Calculated properties

crystal & symmetry & system & theory & remark & result \\
\hline
Ba3ZnTa2O9 & P-3m1 & (10-10) surface, ending in half a plane of BaZnO over 2 O, from the bulk band edges & HSE06 & - & electron affinity 1.0 eV \\
zinc-blende ZnTe & - & diffusion of the Cl$_\text{Te}$-V$_\text{Te}$ complex, singly positive & HSE06 & this method missed its lab check & migration barrier (in all three dimensions) 2.02 eV \\